Compound, Space group, Functional, Shortest distance between non-H atoms [Å]
Ge5Sn, C2/m, PBE, 2.483
GeSi3, P2/m, PBEsol, 2.328